Calculated properties

We ran HSE06 on the (11-20) GaBAs$_2$ surface [P3m1] (film thickness 7.3 Å) and found that its calculated band-gap energy is 1.42 eV.
We ran HSE06 on RbHg intermetallic [P-1] and found that its calculated band-gap energy is 0.00 eV. Experiment gives RbHg (phase not stated) a band gap of 0 eV (a metal, no gap).
We ran N12 on the (100) surface of Y2Co2Zn [Immm] (4.0 Å film) and found that its calculated band-gap energy is 0.00 eV.
When weberite-type Y$_3$TaO$_7$ [C222$_1$] is calculated with SCAN, the calculated band-gap energy is 3.99 eV.
When the (10-10) surface plane of magnesium nickel silicide (Mg$_2$NiSi) [P6$_3$/mmc] (film thickness 10.6 Å) is calculated with HSE12s, the calculated band-gap energy is 0.00 eV.
We ran HISS on Ta2NbW2Mo2 [Amm2] and found that its calculated band-gap energy is 0.00 eV.
When the (100) surface plane of Zr$_2$Co$_2$Al intermetallic [P4/mbm] (film thickness 6.9 Å) is calculated with HSE06, the calculated band-gap energy is 0.00 eV.
When the (11-20) surface plane of strontium magnesium zinc germanide (SrMgZn$_2$Ge$_2$) [P-3m1] (film thickness 8.6 Å) is calculated with HSE06, the calculated band-gap energy is 0.28 eV.
When the (11-20) surface plane of potassium scandium sulfide (KScS$_2$) [R-3m] (film thickness 9.5 Å) is calculated with HSE06, the calculated band-gap energy is 2.75 eV.
When the (0001) surface of RbMo3Se3 [P6_3/m] (thickness t = 8.9 Å) is calculated with HSE06, the calculated band-gap energy is 0.69 eV.
We ran HSE06 on the (10-10) surface of Na3LuCl6 [R-3] (8.1 Å film) and found that its calculated band-gap energy is 6.00 eV.
We ran HISS on the (100) surface of K3OBr [P4/mbm] (10.9 Å film) and found that its calculated band-gap energy is 2.03 eV.
When LaSnO [P4/nmm] is calculated with HISS, the calculated band-gap energy is 0.00 eV.
We ran HSE03 on the (110) α-zirconium monosilicide surface [Pnma] (film thickness 8.3 Å) and found that its calculated band-gap energy is 0.00 eV. As measured, bulk ZrSi (B27, Pnma) has a band gap of 0 eV (metallic, no gap).
We ran HSE06 on the (10-10) surface plane of Hf$_3$RhCo$_2$Al$_3$ intermetallic [P-62m] (film thickness 17.8 Å) and found that its calculated band-gap energy is 0.00 eV.
We ran r2SCAN+D3(BJ)-ATM on KLiSeO$_4$ [Imm2] and found that its calculated band-gap energy is 4.72 eV.